When InNbOCl4 (C2) is calculated with r²SCAN+rVV10, the mean Bader charge (In) is 0.86 e, the mean Bader charge (Nb) is 2.58 e, the mean Bader charge (O) is -1.05 e and the mean Bader charge (Cl) is -0.60 e.
When Sc3AuZn2 (P-3m1) is calculated with r2SCAN meta-GGA, the mean Bader charge (Sc) is 1.53 e, the mean Bader charge (Au) is -2.17 e and the mean Bader charge (Zn) is -1.21 e.
We ran r2SCAN meta-GGA on monoclinic Ca4Mg2Zn3 (C2/m, No. 12) and found that its mean Bader charge (Ca) is 1.21 e, its mean Bader charge (Mg) is 0.34 e and its mean Bader charge (Zn) is -1.85 e.
When La5YN5 (C2/m) is calculated with r2SCAN meta-GGA, the mean Bader charge (La) is 1.47 e, the mean Bader charge (Y) is 1.93 e and the mean Bader charge (N) is -1.86 e.
When Ba3PtP (P21/c) is calculated with r²SCAN+rVV10, the mean Bader charge (Ba) is 1.15 e, the mean Bader charge (Pt) is -1.58 e and the mean Bader charge (P) is -1.88 e.
We ran r²SCAN+rVV10 on Sr2I3Cl (C2/m) and found that its mean Bader charge (Sr) is 1.57 e, its mean Bader charge (I) is -0.76 e and its mean Bader charge (Cl) is -0.85 e.
We ran r2SCAN meta-GGA on orthorhombic NbPV (Pnma, No. 62) and found that its mean Bader charge (Nb) is 0.96 e, its mean Bader charge (V) is 0.78 e and its mean Bader charge (P) is -1.74 e.
We ran r2SCAN meta-GGA on tetragonal CrO16Rh3Sr8 (I-42m, No. 121) and found that its mean Bader charge (Sr) is 1.59 e, its mean Bader charge (Cr) is 2.02 e, its mean Bader charge (Rh) is 1.60 e and its mean Bader charge (O) is -1.22 e.
When monoclinic OSc3Y (P21/c, No. 14) is calculated with r2SCAN meta-GGA, the mean Bader charge (Y) is 0.13 e, the mean Bader charge (Sc) is 0.48 e and the mean Bader charge (O) is -1.58 e.
We ran r2SCAN meta-GGA on monoclinic Al6MgPd3 (P21/m, No. 11) and found that its mean Bader charge (Mg) is 1.58 e, its mean Bader charge (Pd) is -3.03 e and its mean Bader charge (Al) is 1.25 e.
When hexagonal Ga2NiTa6 (P-62m, No. 189) is calculated with r2SCAN meta-GGA, the mean Bader charge (Ta) is 0.65 e, the mean Bader charge (Ni) is -1.59 e and the mean Bader charge (Ga) is -1.15 e.
We ran r2SCAN meta-GGA on Fe5ZnAl6 (Cmmm) and found that its mean Bader charge (Fe) is -1.06 e, its mean Bader charge (Zn) is -0.66 e and its mean Bader charge (Al) is 0.99 e.